Calculated properties

Task: estimate the linear response in r2SCAN result for TbSc$_{4}$S$_{5}$ (P6$_{3}$/mmc).
Answer: electron-phonon coupling λ 0.40

Task: estimate the linear response in PBEsol result for Mo$_{3}$B$_{2}$ (P4/mbm).
Answer: electron-phonon coupling λ 0.62

Task: estimate the linear response in PBEsol result for CaBiTe$_{2}$ (P4/mmm).
Answer: electron-phonon coupling λ 0.80

Q: What does linear response in PBEsol give for Ca$_{2}$IrAl (R3m)?
A: The electron-phonon coupling λ is 0.49.

Task: estimate the linear response in PBEsol result for Cu$_{3}$ZrSe$_{4}$ (P-43m).
Answer: electron-phonon coupling λ 0.38

Task: estimate the linear response in PBEsol result for RhPb (P6$_{3}$/mmc).
Answer: electron-phonon coupling λ 0.30

Q: What does linear response in r2SCAN give for zinc-blende palladium monohydride?
A: The electron-phonon coupling λ is 0.38.

Task: estimate the linear response in PBEsol result for TaBeB (P-6m2).
Answer: electron-phonon coupling λ 0.05

Task: estimate the linear response in PBEsol result for Sc2TcSi (Fm-3m).
Answer: electron-phonon coupling λ 0.37

Task: estimate the linear response in PBEsol result for LaCuGeH (P-3m1).
Answer: electron-phonon coupling λ 0.40

Task: estimate the linear response in PBEsol result for ordered Ba$_{0.75}$Sr$_{0.25}$ (Pm-3m).
Answer: electron-phonon coupling λ 0.48

Q: What does linear response in PBEsol give for anti-CdI2-type disilver monofluoride?
A: The electron-phonon coupling λ is 0.27.

Task: estimate the linear response in r2SCAN result for CsCl-type ZrRu.
Answer: electron-phonon coupling λ 0.16

Q: What does linear response in PBEsol give for ScMgRu$_{2}$ (Fm-3m)?
A: The electron-phonon coupling λ is 0.57.

Q: What does linear response in PBEsol give for CaIrIn5 (P4/mmm)?
A: The electron-phonon coupling λ is 0.35.

Task: estimate the linear response in PBEsol result for BaPt2 (Fd-3m).
Answer: electron-phonon coupling λ 0.34